[revPBE] FeCo in Cmmm, (001) plane strained biaxially by -1%: near-Fermi-level density of states (DOS, window half-width ≈ 0.2 eV) = 0.792 states/eV per atom, spin polarization near the Fermi level = -61.66 %, largest local spin magnetic moment μ_spin = 2.655 Bohr magnetons, energy relative to the unstrained structure = 2.847 meV/atom, half-trace of the in-plane stress tensor (compression negative) = -4.052 GPa; vs expt.: unstrained Fe0.5Co0.5 (B2, Pm-3m): ordered moment = 3 μB (for Fe, ordered alloy, approximate value, polarised neutron diffraction)
[MACE-MPA-0 (machine-learned potential)] Ni₂CoFe in Fm3̄m (remark: without LO-TO splitting): highest optical phonon frequency at Γ = 223 cm-1
[HSE06] rock salt NdSe in Fm3̄m: computed band-gap energy = 0.00 eV; vs expt.: band gap = 0 eV (NaCl type, metallic, no gap)
[PBE] VNbHf₂Si₄ in Pmmm: density = 7.938 g/cm³, mean nearest-neighbor separation = 2.631 angstrom, unit-cell parameter a = 3.657 angstrom, lattice constant b = 4.585 angstrom, cell parameter along the c axis = 7.650 angstrom, average distance from the Hf site to its 12 nearest neighbors = 2.855 angstrom
[PBE] HfSe₂, 2D sheet, in-plane εxx = εyy = +2%: energy relative to the unstrained structure = 8.521 meV/atom, average in-plane stress (tensile positive) = 1.558 N/m
[PBE] SnLi₂Mg in Fm3̄m: minimum optical phonon frequency ω_min at the Γ point (imaginary modes negative) = 136.1 cm-1
[B3LYP] ZnBe₃S₂Te₂ in R3m: computed direct band gap = 2.973 eV
[mBJ] anticotunnite Cs₂S: computed direct band gap = 3.829 eV
[vdW-DF] wurtzite MgO in P6₃mc: minimum optical phonon frequency ω_min at the Γ point (imaginary modes negative) = 197.8 cm-1
[r2SCAN] Sn₃SSe₅, 2D sheet, in-plane εxx = εyy = +1% (remark: doubtful): IP = 6.42 eV
[PBEsol] Ta₂YLaO₈ in C2: minimum optical phonon frequency ω_min at the Γ point (imaginary modes negative) = 109.7 cm-1
[EAM (force field)] Al₅WTi₂ in Pmm2, (001) plane strained biaxially by +1%: mean atomic volume = 17.3 Å^3/atom
[PET-MAD-S 1.6 (machine-learned potential)] GaYTe₂H₂ in Pmm2 (remark: without LO-TO splitting): highest optical phonon frequency at Γ = 1572 cm-1
[GFN1-xTB (tight binding)] W₂S₃Se in P3m1: stiffness matrix element C33 = 83.98 GPa, stiffness matrix element C44 = 14.01 GPa, Poisson's ratio (Hill) = 0.241
[PBEsol] MoZrN₂ in P6̄m2, (0001) plane strained biaxially by +1%: minimum optical phonon frequency ω_min at the Γ point (imaginary modes negative) = 146.1 cm-1
[PBE] Ba2SnTiO6 in Fm-3m, -2% biaxial strain in the (001) plane: mean atomic volume = 13.4 Å^3/atom